First-principles data

* EuSi7N10 (Pc): r2SCAN meta-GGA theoretical band gap 1.7 eV
* GdBiCu2O2S2 (P4mm): r2SCAN meta-GGA theoretical band gap 1.1 eV
* Pu4PI5 (C2/m): r2SCAN+U theoretical band gap 0.0 eV
* Cs6CaCl8 (R-3): HSE06 hybrid DFT theoretical band gap 6.2 eV
* K2CoSnO4 (I-4): HSE06 hybrid DFT theoretical band gap 2.4 eV
* Y3MgFe8 (R3m): r2SCAN meta-GGA theoretical band gap 0.0 eV
* BaSn2Sb2 (R-3m): HSE06 hybrid DFT theoretical band gap 0.0 eV
* K2MgZr2S6 (C2/m): r2SCAN+rVV10 theoretical band gap 1.9 eV
* Rb2NaNi2F7 (I4/mmm): HSE06 hybrid DFT theoretical band gap 6.3 eV
* RaPdPoO6 (P312): HSE06 hybrid DFT theoretical band gap 3.0 eV
* RbZn2(HPO4)(PO4) (P-1): HSE06 hybrid DFT theoretical band gap 6.0 eV
* AgMgGaSe3 (Cm): HSE06 hybrid DFT theoretical band gap 1.3 eV
* C8H10N2O7S (P-1): HSE06 hybrid DFT theoretical band gap 4.2 eV
* RbAu(SO4)2 (C2/m): HSE06 hybrid DFT theoretical band gap 3.0 eV
* Ba2Tb2Mn4O11 (Ibam): HSE06 hybrid DFT (remark: 4f levels left out) theoretical band gap 2.9 eV
* Ba2ZnSn3 (Fmmm): r2SCAN meta-GGA theoretical band gap 0.0 eV